First-principles data

| Crystal | Space group | Functional | Remark | net magnetization [Bohr magnetons per atom] |
|---|---|---|---|---|
| LiCo3B2 | P6/mmm | r2SCAN meta-GGA | - | 0.00 |
| rhombohedral BaGdO2 | R-3m | r2SCAN meta-GGA | - | 0.00 |
| monoclinic Cu11Au7Si2 | C2/m | r2SCAN meta-GGA | - | 0.00 |
| monoclinic GdSiO3 | P21/c | r2SCAN meta-GGA | - | 0.00 |
| AlRuO4 | P21/c | r2SCAN meta-GGA | - | 0.00 |
| orthorhombic K3Gd3O5NH | Cmc21 | r2SCAN meta-GGA | the magnetic order is undecided | 0.00 |
| orthorhombic Ba4Sc6O13 | Iba2 | r2SCAN meta-GGA | - | 0.00 |
| BiTa6O10(AsO4)5 | P-4 | r2SCAN+rVV10 | - | 0.00 |
| tetragonal LiIn2GaAs2Te2 | P-4m2 | r2SCAN+rVV10 | - | 0.00 |
| SrBi2O6 | P-31m | HSE06+D3 | - | 0.00 |
| cubic Cs2Ge2O3 | I213 | r2SCAN+rVV10 | - | 0.00 |
| orthorhombic LiMg14InSeS15 | Amm2 | HSE06 hybrid DFT | - | 0.00 |
| tetragonal TaSiSb | P4/nmm | r2SCAN meta-GGA | - | 0.00 |
| ScZr4Co2Ni3Sn5 | C2 | r2SCAN meta-GGA | - | 0.00 |
| triclinic Ga16Al15Si2As31 | P1 | r2SCAN meta-GGA | - | 0.00 |
| Hf2Zr3Ge5 | R-3m | DFT (PBEsol) | - | 0.00 |